Simulation summary

Q: What does PBE give for Cu₂ScAlO₄ in C2/m?
A: The effective mass of electrons is 0.64 m_e.

Task: estimate the MACE-MPA-0+D3(BJ) (machine-learned potential) result for ZrGeSi₂O₈ in C2.
Answer: isotropic shear modulus μ (Hill approximation) 17.07 GPa, Hill Young's modulus EH 34.73 GPa, ν (Hill average) 0.017, longitudinal wave speed cL in a polycrystal 3.327 km/s, polycrystalline shear wave velocity 2.332 km/s and θD^el 303.4 K